Computed values

Na₂Si₂O₅ (P2₁/c) by HSE06 -> theoretical smallest direct band-gap energy E_g,dir 6.42 eV
ScAsS3 (Pnma) by r2SCAN+rVV10 -> volume 22.3 Å3/atom
ordered In₂Te₃.₅Se₁.₅ (Pm) by MPB, on r2SCAN+rVV10 with the gap of HSE06 -> minimum pitch between two waveguides at 1550 nm 906 nm
beta-V₂O(PO₄) (I4₁/amd) by r2SCAN -> bulk elastic modulus 178 GPa
ordered Mg₀.₇₅Cd₀.₂₅Po (P3̄m1) by Boltzmann equation in r2SCAN+rVV10 -> average frequency-normalised phonon broadening at 300 K from r2SCAN including dispersion interactions 9.3 %
Sc2HfO5 (C2/c), temperature: 300 by r2SCAN -> r2SCAN Boltzmann-transport lattice thermal conductivity κ_l along the best-conducting direction at 300 K 9.56 W/(m K), Tr(κ_L)/3 of the isotopically pure material at 300 K (BTE, r2SCAN functional) 8.01 W/(m K), 4-phonon to total scattering rate ratio for heat-carrying modes (phonon BTE, r2SCAN, 300 K) 3.6 %, phonon MFP at 50% of cumulative κ_L at 300 K from the Boltzmann transport equation with r2SCAN 55.8 nm, phononic thermal conductivity κ_ph parallel to the crystallographic a axis at 300 K from the BTE at the r2SCAN level 7.47 W/(m K), b-axis κ_l at T = 300 K obtained by solving the BTE with the r²SCAN functional 7.06 W/(m K)
Ta₄C₃ (C2/m), spin-orbit: if heavy by Ziman's formula (on r2SCAN's electron-phonon coupling, with PBEsol's spin-orbit correction) -> temperature coefficient of the phonon-limited resistivity at 300 K (r2SCAN, with any spin-orbit correction) 0.416 % per K
Cs₆Cd₆Te₁₁ (P1) by r2SCAN+rVV10 -> shear modulus μ 5 GPa, modulus of elasticity in tension 13 GPa